Computed values

SrPbMo2O8 [I-4m2]
functional: DFT (r2SCAN)
average Sr Bader charge: 1.70 e
average Pb Bader charge: 1.57 e
average Mo Bader charge: 2.69 e
average O Bader charge: -1.08 e